Compound  Symmetry  Method  Result
KAgUS3  Cmcm  r2SCAN+rVV10 shifted to the HSE06 gap  n (E ∥ a, λ = 589 nm) 2.62; nb(589 nm) 2.21; c-axis refractive index at 589 nm 2.67
triclinic Ni5(PO4)4  P-1  r2SCAN+U shifted to the HSE06 gap  n(589 nm) at 32° from c 1.39; principal refractive index at 589 nm (44° from b) 1.71; refractive index at 589 nm in a direction 43° from the a axis 1.89
triclinic C6H6CdN4  P-1  r2SCAN+rVV10 shifted to the HSE06 gap  n(589 nm) at 57° from c 1.62; n(589 nm) at 51° from c 1.65; principal refractive index at 589 nm (35° from b) 1.71
RbPaAs2  R-3m  r2SCAN+rVV10 shifted to the HSE06 gap  RI at 589 nm (polarization ⊥ c) 5.34; c-axis refractive index at 589 nm 3.14
NaCuThSe3  Cmcm  r2SCAN+rVV10 shifted to the HSE06 gap  n (E ∥ a, λ = 589 nm) 2.84; nb(589 nm) 2.63; c-axis refractive index at 589 nm 2.85
monoclinic FrTlO  C2/m  r2SCAN+rVV10 shifted to the HSE06 gap  refractive index at 589 nm nearly normal to the ab plane 2.42; nb(589 nm) 2.47; refractive index at 589 nm in a direction 8° from the a axis 2.48
monoclinic BaSe2  C2/m  r2SCAN+rVV10 shifted to the HSE06 gap  n(589 nm) at 31° from c 2.80; nb(589 nm) 2.32; refractive index at 589 nm in a direction 56° from the a axis 2.69
triclinic C25H27N3O4  P1  r2SCAN+rVV10 shifted to the HSE06 gap  n(589 nm) at 52° from c 1.64; principal refractive index at 589 nm (39° from b) 1.81; n(589 nm) at 38° from c 1.86
tetragonal RbMnP  P4/nmm  r2SCAN+rVV10 shifted to the HSE06 gap  RI at 589 nm (polarization ⊥ c) 3.47; c-axis refractive index at 589 nm 2.89
hexagonal Ba3TaN3Cl2  P63cm  r2SCAN shifted to the HSE06 gap  RI at 589 nm (polarization ⊥ c) 2.24; c-axis refractive index at 589 nm 2.17
RbAuPo  Pmma  r2SCAN shifted to the HSE06 gap + SOC  n (E ∥ a, λ = 589 nm) 3.59; nb(589 nm) 2.26; c-axis refractive index at 589 nm 5.15
monoclinic Ac2O2(SO4)  C2/c  r2SCAN shifted to the HSE06 gap  refractive index at 589 nm normal to the bc plane 1.83; c-axis refractive index at 589 nm 1.85; nb(589 nm) 1.85
monoclinic Ra2GaGeN  P21/m  r2SCAN+rVV10 shifted to the HSE06 gap  nb(589 nm) 3.08; c-axis refractive index at 589 nm 3.15; refractive index at 589 nm normal to the bc plane 3.65
trigonal AgMnCrCl6  P-31c  r2SCAN+U shifted to the HSE06 gap  RI at 589 nm (polarization ⊥ c) 2.06; c-axis refractive index at 589 nm 2.05
monoclinic NiZr4(PO4)6  Pc  r2SCAN+U shifted to the HSE06 gap  n(589 nm) at 55° from c 1.69; refractive index at 589 nm in a direction 20° from the a axis 1.70; nb(589 nm) 1.70
orthorhombic C10H10BCl2F4Mo  Pmmn  r2SCAN+rVV10 shifted to the HSE06 gap  n (E ∥ a, λ = 589 nm) 1.81; nb(589 nm) 1.92; c-axis refractive index at 589 nm 1.86